## cubic Sr4Al6PoO12 (space group I-43m)
r2SCAN shifted to the HSE06 gap + SOC results
α_dir(589 nm): 0.00 per μm
ideal solar cell efficiency for a 0.5 μm thick absorber with direct absorption only: 7.6 %

## Ra2ZnPuO6 (space group Fm-3m)
r2SCAN shifted to the HSE06 gap results
α_dir(589 nm): 0.00 per μm
ideal solar cell efficiency for a 0.5 μm thick absorber with direct absorption only: 5.9 %

## cubic In4GeS4 (space group Pa-3)
r2SCAN shifted to the HSE06 gap results
α_dir(589 nm): 2.3 per μm
ideal solar cell efficiency for a 0.5 μm thick absorber with direct absorption only: 21.4 %

## cubic Fr2RbHgF6 (francium rubidium mercury fluoride) (space group Fm-3m)
r2SCAN shifted to the HSE06 gap results
α_dir(589 nm): 0.00 per μm
ideal solar cell efficiency for a 0.5 μm thick absorber with direct absorption only: 11.4 %

## cubic Ca8N4S (space group F-43m)
r2SCAN shifted to the HSE06 gap results
α_dir(589 nm): 36 per μm
ideal solar cell efficiency for a 0.5 μm thick absorber with direct absorption only: 33.1 %

## cubic Na2HgI4 (sodium mercury iodide) (space group Fd-3m)
r2SCAN+rVV10 shifted to the HSE06 gap results
α_dir(589 nm): 0.00 per μm
ideal solar cell efficiency for a 0.5 μm thick absorber with direct absorption only: 16.4 %

## Fr2NaEuBr6 (space group Fm-3m)
r2SCAN+rVV10 shifted to the HSE06 gap results
α_dir(589 nm): 7.5 per μm
ideal solar cell efficiency for a 0.5 μm thick absorber with direct absorption only: 28.4 %

## cubic Ba2SrRhO6 (barium strontium rhodium oxide) (space group Fm-3m)
r2SCAN shifted to the HSE06 gap results
α_dir(589 nm): 37 per μm
ideal solar cell efficiency for a 0.5 μm thick absorber with direct absorption only: 20.0 %

## cubic CuCo4FeSe8 (copper cobalt iron selenide) (space group F-43m)
r2SCAN shifted to the HSE06 gap results
α_dir(589 nm): 51 per μm
ideal solar cell efficiency for a 0.5 μm thick absorber with direct absorption only: 18.8 %

## cubic Ba2HfTiS6 (barium hafnium titanium sulfide) (space group Fm-3m)
r2SCAN shifted to the HSE06 gap results
α_dir(589 nm): 23 per μm
ideal solar cell efficiency for a 0.5 μm thick absorber with direct absorption only: 19.0 %

## cubic CdAl2Se4 (cadmium aluminum selenide) (space group Fd-3m)
r2SCAN shifted to the HSE06 gap results
α_dir(589 nm): 0.00 per μm
ideal solar cell efficiency for a 0.5 μm thick absorber with direct absorption only: 12.4 %

## cubic perovskite RbHgF3 (space group Pm-3m)
r2SCAN shifted to the HSE06 gap results
α_dir(589 nm): 0.00 per μm
ideal solar cell efficiency for a 0.5 μm thick absorber with direct absorption only: 0.0 %

## cubic Ca12Bi4PN3 (space group Im-3m)
r2SCAN+rVV10 shifted to the HSE06 gap results
α_dir(589 nm): 15 per μm
ideal solar cell efficiency for a 0.5 μm thick absorber with direct absorption only: 29.3 %

## cubic Bi2Pd2O7 (bismuth palladium oxide) (space group Fd-3m)
r2SCAN shifted to the HSE06 gap results
α_dir(589 nm): 3.6 per μm
ideal solar cell efficiency for a 0.5 μm thick absorber with direct absorption only: 24.2 %

## cubic CdZn7Se8 (cadmium zinc selenide) (space group F-43m)
r2SCAN shifted to the HSE06 gap results
α_dir(589 nm): 0.00 per μm
ideal solar cell efficiency for a 0.5 μm thick absorber with direct absorption only: 17.1 %

## cubic La2Pt2O7 (lanthanum platinum oxide) (space group Fd-3m)
r2SCAN shifted to the HSE06 gap results
α_dir(589 nm): 0.00 per μm
ideal solar cell efficiency for a 0.5 μm thick absorber with direct absorption only: 3.8 %

## half-Heusler HfNiPb
r2SCAN shifted to the HSE06 gap results
α_dir(589 nm): 50 per μm
ideal solar cell efficiency for a 0.5 μm thick absorber with direct absorption only: 1.4 %

## cubic CrPSe (space group P2_13)
r2SCAN shifted to the HSE06 gap results
α_dir(589 nm): 1.2 per μm
ideal solar cell efficiency for a 0.5 μm thick absorber with direct absorption only: 17.4 %

## cubic CdO (cadmium oxide) (space group Pm-3n)
r2SCAN shifted to the HSE06 gap results
α_dir(589 nm): 10 per μm
ideal solar cell efficiency for a 0.5 μm thick absorber with direct absorption only: 31.0 %

## Rb2PtI6 (space group Fm-3m)
r2SCAN+rVV10 shifted to the HSE06 gap results
α_dir(589 nm): 11 per μm
ideal solar cell efficiency for a 0.5 μm thick absorber with direct absorption only: 14.4 %

## cubic double perovskite cesium silver indium bromide
r2SCAN+rVV10 shifted to the HSE06 gap results
α_dir(589 nm): 0.79 per μm
ideal solar cell efficiency for a 0.5 μm thick absorber with direct absorption only: 14.8 %

## cubic intermetallic TiCoBi (space group F-43m)
r2SCAN shifted to the HSE06 gap results
α_dir(589 nm): 0.00 per μm
ideal solar cell efficiency for a 0.5 μm thick absorber with direct absorption only: 8.4 %

## Co3MnS4 (space group P-43m)
r2SCAN shifted to the HSE06 gap results
α_dir(589 nm): 0.00 per μm
ideal solar cell efficiency for a 0.5 μm thick absorber with direct absorption only: 10.4 %

## Fr2WBr6 (space group Fm-3m)
r2SCAN+U+rVV10 shifted to the HSE06 gap results
α_dir(589 nm): 4.2 per μm
ideal solar cell efficiency for a 0.5 μm thick absorber with direct absorption only: 19.7 %